Calculated properties

compound & symmetry & case & method & result \\
\hline
ScNb$_2$O$_6$ & No. 14 & - & hybrid DFT (HSE06) & electronic density of states near the Fermi level (within about 0.4 eV) 0.266 states/eV per atom \\
Sc4PdGa3 & P4/mmm & - & HSE12 & theoretical band gap 0.00 eV \\
Ta$_3$WMn$_2$ & - & (101)-oriented film, roughly 12 Å in thickness, a {310} face of the cubic parent, outermost manganese substituted with chromium & DFT (PBEsol) & vacuum work function 4.13 eV \\
Cs$_2$SnCl$_6$ & No. 164 & neutral Cl monovacancy (V$_{Cl}$), 27-atom cell, chemical potentials of the pure elements & hybrid DFT (HSE06) & energy of formation 2.16 eV \\